- AgNaIn2Te4 in I-42m: PET-OMat-S+D3(BJ) (machine-learned potential) bulk modulus B 32 GPa